Calculated properties

| Crystal | Case | Functional | Remark | N 1s BE (vs. E_vac of the adsorbate-free surface, one-point calibration to experiment) [eV] | N 1s chemical shift referenced to the substrate's own N 1s line [eV] |
|---|---|---|---|---|---|
| amorphous Si₃N₄ with NH₂ and NH surface densities of 4.3 and 4.3 nm⁻², respectively | surface N atom (bonded to 2 H and Si, and to In of the adsorbate; donating an H bond to N; 0.1 Å above the adsorbate-free surface's top heavy atom) beside reacted InMe3 (split into C2H6In (on N) and CH3 (on Si)), surface concentration Γ = 0.86 nm⁻² | PBEsol ΔSCF on r2SCAN+rVV10 geometries | its lab check passed, but had no case like this; one small patch, and a learned potential made the glass; the surface is metastable, as it has a lower form; other products may be lower | 403.60 | 2.43 |